Simulation summary

cubic NaCl(100) grown on tetragonal AgIn5Se8(001)
functional: r²SCAN+rVV10
work of separation W_sep: 0.329 J/m^2
smallest cross-interface atomic separation: 2.90 angstrom
interface dipole (ID): -0.446 eV

tetragonal CoFeTa2Sb2 (space group No. 115)
functional: DFT (r2SCAN)
rigidity modulus: 86 GPa
elastic modulus (E): 223 GPa

B1 KF(100) grown on cubic LiCl(100)
functional: r²SCAN+rVV10
work of separation W_sep: 0.358 J/m^2
smallest cross-interface atomic separation: 2.69 angstrom
interface dipole (ID): -2.05 eV

hexagonal Tm(0001) grown on B1 MgO(100)
functional: r²SCAN+rVV10
smallest cross-interface atomic separation: 2.29 angstrom
interface dipole (ID): 2.08 eV

cubic IrRuEr2 (110) surface (space group No. 225)
functional: DFT (r2SCAN)
surface energy σ: 1.9 J/m^2

orthorhombic In3Sr7O2 (041) surface (space group No. 65)
functional: DFT (r2SCAN)
surface energy σ: 0.7 J/m^2

PtS2 on PtSe2
functional: r²SCAN+rVV10
Eb: 14.9 meV/Å²
interlayer distance: 3.36 angstrom
interfacial dipole shift: 0.0588 eV

face-centered cubic Ag(111) grown on cubic GaSb(111)B, lattice match 2
functional: r²SCAN+rVV10
smallest cross-interface atomic separation: 2.60 angstrom
interface dipole (ID): 0.116 eV

cubic GaAs(100)/cubic BN(100) heterointerface
functional: r²SCAN+rVV10 with HSE06 band edges
valence band lineup (GaAs measured from BN): 2.89 eV
conduction band lineup (GaAs measured from BN): -1.60 eV

cubic Ni2Ta4O (space group No. 227)
functional: DFT (r2SCAN)
relative mass increase Δm/m0 for the first Mg uptake step: 1.0 %

Zr18Mo8B3 (space group C2/m)
functional: DFT (r2SCAN)
rigidity modulus: 47 GPa
elastic modulus (E): 126 GPa

IrO2(110)–phosphorene monolayer interface
functional: r²SCAN+rVV10 with HSE06 band edges
remark: the sheet didn't stay whole; this method failed a lab check: a barrier's change between two contacts, against spectra
electron Schottky barrier: 0.306 eV
hole Schottky barrier: 1.21 eV

P63/mmc BN(0001) on P63/m Sr3GaN3(0001)
functional: r²SCAN+rVV10
work of separation W_sep: 0.368 J/m^2
smallest cross-interface atomic separation: 3.29 angstrom
interface dipole (ID): -0.407 eV

bcc Cs(100) grown on monoclinic Ir4Si5(001)
functional: r²SCAN+rVV10
work of separation W_sep: 1.22 J/m^2
smallest cross-interface atomic separation: 3.15 angstrom
Φ(Cs) − Φ(Ir4Si5): -2.26 eV

tetragonal Ag4SiO4(101) grown on monoclinic Ba2Bi2O5(10-1)
functional: r²SCAN+rVV10
work of separation W_sep: 1.22 J/m^2
smallest cross-interface atomic separation: 2.10 angstrom
interface dipole (ID): 1.56 eV

face-centered cubic Au(111) grown on tetragonal PdHg(110)
functional: r²SCAN+rVV10
work of separation W_sep: 2.05 J/m^2
smallest cross-interface atomic separation: 2.69 angstrom
Φ(Au) − Φ(PdHg): 0.701 eV